Calculated properties

At the PBE+D3(BJ) level, Al2Si2Sr [P-3m1] ((0001)-plane biaxial strain: -3%) shows a density of states within about 0.2 eV of the Fermi energy of 0.108 states/eV per atom.
According to LDA, GeIn2S2Te2 [R3m] has a density of states within about 0.2 eV of the Fermi energy of 0.496 states/eV per atom.
According to LDA, black As has a density of states within about 0.2 eV of the Fermi energy of 0.106 states/eV per atom.
According to WC, CrFePtNi [P4mm] has a density of states within about 0.2 eV of the Fermi energy of 0.982 states/eV per atom, an average Fermi velocity of 2.696 10⁵ m/s, a spin polarization around the Fermi energy of -13.88 % and a maximum site-projected spin moment of 2.768 μB.